## Cu (Fm-3m), brittle cleavage along a (111) sheet of Te solutes occupying Cu lattice sites, 4.52 Te per nm² or 1 per 4 primitive cells of the plane, neutral cell, cut between atomic planes 2.06 Å apart
PBEsol on rescaled r²SCAN geometries results
remark: not checked against measurements
W_sep(with Te) − W_sep(pure) per Te atom for rigid cleavage: -1.77 eV
σ_max of the rigid traction–separation curve (estimated at the r²SCAN peak position): 15.1 GPa
relative change in peak traction compared with the pure crystal, estimated at the r2SCAN peak opening: -36.2 %

## Al (Fm-3m), brittle cleavage along a (111) sheet of Te solutes occupying Al lattice sites, 3.63 Te per nm² or 1 per 4 primitive cells of the plane, neutral cell, cut between atomic planes 2.30 Å apart
r2SCAN meta-GGA results
remark: not checked against measurements; the guests' form in the crystal is probably only metastable
W_sep(with Te) − W_sep(pure) per Te atom for rigid cleavage: -1.09 eV
maximum traction under rigid separation: 8.20 GPa
relative change in peak traction with respect to the pure crystal: -39.8 %